Computed values

According to GGA-PBEsol, orthorhombic sodium magnesium fluoride (Cmcm, #63) (started as Cmc21) has a transverse acoustic velocity v_T in polycrystalline form of 3.269 km s⁻¹ and a Debye temperature from elastic constants of 486.0 K.

At the PET-MAD-S 1.6 (machine-learned potential) level, PtPdSi2 (Cc) shows a transverse acoustic velocity v_T in polycrystalline form of 2.676 km s⁻¹ and a Debye temperature from elastic constants of 362.0 K.

According to GGA-PBEsol, CsCl-type AlRh has a transverse acoustic velocity v_T in polycrystalline form of 3.491 km s⁻¹ and a Debye temperature from elastic constants of 491.9 K.

At the PET-OMAD-S (machine-learned potential) level, monoclinic AgGaSSe (C2, #5) (C2 order) shows a transverse acoustic velocity v_T in polycrystalline form of 1.844 km s⁻¹ and a Debye temperature from elastic constants of 218.9 K.